Computed values

triclinic C26H8Br2F14N2O4 in P-1, No. 2; HSE06+D3 (remark: doubtful: two programs disagree under rVV10); length of lattice vector b 11.10 Å; cell length c 11.52 Å
monoclinic NbSe4V in Pm, No. 6, on the lattice of NbMoSe4; HSE06+D3(BJ); max. atomic spin moment m_s 1.507 μB
orthorhombic Co3Ni2Pd in Amm2, No. 38; r2SCAN; mean atomic volume 11.5 A^3/atom
hexagonal GaHfNi in P-62m, No. 189; HSE06; DOS near E_F (about ±0.2 eV) 0.184 states/eV per atom
Ca4Nb2O9 in P63/m; SevenNet-l3i5 (machine-learned potential); formation enthalpy -2.92 eV/atom
MgMn2Hg2Te5 in Cm; HSE06; computed band gap 1.18 eV
orthorhombic CaCu3PdZn2 in Fmm2, No. 42, +1.6% biaxial strain in the (001) plane; SevenNet-0 (machine-learned potential); strain-induced change in total energy 2.808 meV per atom; mean in-plane normal stress in the tension-positive convention 1.707 GPa
monoclinic Bi5S5Si in C2/m, No. 12; r2SCAN; mean atomic volume 26.7 A^3/atom